Calculations on a (11-20) slab of C1 S1 Tl2 V1 (space group P-6m2) (d_slab = 6.9 Å) with DFT (PBE) (remark: doubtful: it includes the strain energy of another functional's geometry) yield a surface energy per unit area of 0.17 J m⁻².

With DFT (PBEsol), we obtain for a (110) slab of rock-salt TiN (d_slab = 10.3 Å) (remark: doubtful: it includes the strain energy of another functional's geometry) a surface energy per unit area of 3.02 J m⁻².

With PBE+rVV10L, we obtain for a (100) slab of Fe1 Ge1 Ni1 Si1 (space group P2_1) (d_slab = 9.1 Å) (remark: doubtful: it includes the strain energy of another functional's geometry) a surface energy per unit area of 1.54 J m⁻².

With r2SCAN+SOC, we obtain for the (10-11) surface of PdIr (space group R-3m) (4.7 Å film) (remark: doubtful: it includes the strain energy of another functional's geometry) a surface energy per unit area of 2.10 J m⁻².